DFT results

| Compound | Space group | Functional | Result |
|---|---|---|---|
| MoMgO4 | Cmcm, No. 63 | r²SCAN+rVV10 | mass density 3.97 g cm⁻³; ΔE vs. competing phases 23 meV/atom; E_coh per atom 5.71 eV atom⁻¹ |
| PtCd | P4/mmm | r²SCAN | mass density 15.01 g cm⁻³; ΔE vs. competing phases -56 meV/atom; E_coh per atom 3.78 eV atom⁻¹; DOS at the Fermi level 0.26 per eV per atom |
| Ca4Ge3Si2O14 | P321, No. 150 | r²SCAN | mass density 3.78 g cm⁻³; ΔE vs. competing phases 72 meV/atom; E_coh per atom 5.70 eV atom⁻¹ |
| BaPdPtO4 | Pnma | r²SCAN | mass density 7.68 g cm⁻³; E_coh per atom 4.68 eV atom⁻¹ |
| GaFeTl2Se4 | I-42m, No. 121 | r²SCAN+rVV10 | mass density 6.90 g cm⁻³; ΔE vs. competing phases 45 meV/atom; E_coh per atom 3.46 eV atom⁻¹ |
| Pb2Mg4CaGe | R-3m, No. 166 | r²SCAN | mass density 4.83 g cm⁻³; ΔE vs. competing phases 106 meV/atom; E_coh per atom 2.58 eV atom⁻¹; DOS at the Fermi level 0.44 per eV per atom |
| MoTi3C4 | P4/mmm, No. 123 | r²SCAN | mass density 5.88 g cm⁻³; E_coh per atom 7.01 eV atom⁻¹; DOS at the Fermi level 0.40 per eV per atom |
| PbCl4 | C2/c, No. 15 | r²SCAN+rVV10 | mass density 3.93 g cm⁻³; ΔE vs. competing phases 109 meV/atom; E_coh per atom 2.52 eV atom⁻¹ |